Computed values

a-InGaZnO4, In atom (bonded to 5 O; to 6 O without the defect; 2.37 Å from the defect) at an O vacancy (charge +2; the missing O was bonded to 2 In and 2 Zn; nearest metals Zn at 2.2 Å, In at 2.3 Å, In at 2.4 Å, Zn at 2.5 Å and Zn at 3.4 Å)
functional: r2SCAN
remark: such values missed their lab check, which had only other elements; a learned potential made the glass
¹¹⁵In NMR quadrupolar coupling parameter C_Q: -161 MHz
quadrupole asymmetry parameter η: 0.68

amorphous oxide with a metal composition of In:Ga:Zn = 3:1:2, In atom (bonded to 6 O at 2.06 to 2.39 Å), defect-free, quenched sample 7
functional: HSE06 on r2SCAN geometries
remark: such values missed their lab check, which had only other elements; a learned potential made the glass
¹¹⁵In NMR quadrupolar coupling parameter C_Q: -278 MHz

amorphous In-Ga-Zn oxide (In:Ga:Zn = 4:1:1), In atom (neighbours O at 2.06, 2.10, 2.10, 2.11 and 2.45 Å; nearest metal Ga at 3.01 Å; 2.39 Å from the defect) at an O vacancy (charge +2; the missing O was bonded to 3 In and 1 Ga; nearest metals In at 2.2 Å, In at 2.3 Å, In at 2.4 Å, Ga at 2.4 Å and In at 3.1 Å)
functional: r2SCAN
remark: such values missed their lab check, which had only other elements; a learned potential made the glass
¹¹⁵In NMR quadrupolar coupling parameter C_Q: 226 MHz
quadrupole asymmetry parameter η: 0.48

amorphous oxide with a metal composition of In:Ga:Zn = 2:1:1, In atom (bonded to 5 O; 3.78 Å from the defect) at an O vacancy holding one H (charge +1; as H on metal; the missing O was bonded to 1 In, 1 Ga and 1 Zn; nearest metals Ga at 1.8 Å, In at 2.3 Å, Zn at 2.6 Å, Ga at 3.3 Å and Zn at 3.5 Å)
functional: r2SCAN
remark: such values missed their lab check, which had only other elements; a learned potential made the glass
¹¹⁵In NMR quadrupolar coupling parameter C_Q: 185 MHz
quadrupole asymmetry parameter η: 0.45

amorphous oxide with a metal composition of In:Ga:Zn = 4:2:3, In atom (bonded to 5 O; 3.67 Å from the defect) at interstitial H (charge -1; as a hydroxyl; nearest metals In at 2.4 Å, In at 2.5 Å, Ga at 2.9 Å, Ga at 2.9 Å and In at 3.1 Å)
functional: r2SCAN
remark: such values missed their lab check, which had only other elements; a learned potential made the glass; it may ionize in a larger cell; metals trap two of the electrons, and in HSE06 such forms are almost never as stable as charge +1; includes a lasting rearrangement of the glass
¹¹⁵In NMR quadrupolar coupling parameter C_Q: 114 MHz
quadrupole asymmetry parameter η: 0.60

amorphous InZnO_x (In/Zn = 1/3), In atom (bonded to 6 O; 2.30 Å from the defect) at interstitial H (charge -1; as a hydroxyl; nearest metals In at 2.3 Å, Zn at 2.4 Å, Zn at 2.6 Å, In at 2.7 Å and Zn at 2.7 Å)
functional: r2SCAN
remark: such values missed their lab check, which had only other elements; a learned potential made the glass; it may ionize in a larger cell; metals trap two of the electrons, and in HSE06 such forms are almost never as stable as charge +1
¹¹⁵In NMR quadrupolar coupling parameter C_Q: -84 MHz
quadrupole asymmetry parameter η: 0.45